We ran GFN1-xTB (tight binding) on trigonal B2NAs (P-3m1, no. 164) and found that its average volume per atom is 10.1 Å³ per atom.

Experiment gives Fe2TeO6 (tetragonal, P42/mnm) an ordered moment of 4.2 μB (for Fe, neutron diffraction). When inverse trirutile iron(III) tellurate (magnetic moments reversed on every other (100) plane) is calculated with PBE, the highest spin magnetic moment among all atomic sites is 3.627 μ_B.

When Y3Si6N11 (P4bm) (-1% uniaxial strain along [001]) is calculated with MACE-MPA-0+D3(BJ) (machine-learned potential), the strain energy Es is 1.062 meV/atom and the longitudinal stress in uniaxial tension (+) or compression (−) is -2.914 GPa.

We ran non-SCC DFTB (tight binding) on stishovite (silicon(IV) oxide) (P42/mnm, no. 136) and found that its energy per atom referenced to the P6322 structure is 154.4 meV/atom.